First-principles data

HSE gives rutile MnF2 (wavelength: 193) a refractive index at 193 nm on HSE06's bands of 1.63 and a birefringence at 193 nm on HSE06's bands of 0.008. HSE gives CdMgO2 (Pna21) (wavelength: 193) a refractive index at 193 nm on HSE06's bands of 1.85 and a birefringence at 193 nm on HSE06's bands of 0.088. HSE predicts that zincblende MgSe (F-43m) (wavelength: 193) has a refractive index at 193 nm on HSE06's bands of 2.74 and a birefringence at 193 nm on HSE06's bands of 0.000. HSE gives TbS2 (P21/c) (wavelength: 193) a refractive index at 193 nm on HSE06's bands of 2.67 and a birefringence at 193 nm on HSE06's bands of 0.151. HSE predicts that Sc2SnTe4 (C2/m) (wavelength: 193) has a refractive index at 193 nm on HSE06's bands of 1.27 and a birefringence at 193 nm on HSE06's bands of 0.246. HSE gives Sr8Sb4OF2 (I4/mmm) (wavelength: 193) a refractive index at 193 nm on HSE06's bands of 1.29 and a birefringence at 193 nm on HSE06's bands of 0.123.